First-principles data

With DFT (r2SCAN), we obtain for CoCuAl5 (Cm) an average distance from the Co site to its 11 nearest neighbors of 2.548 Å.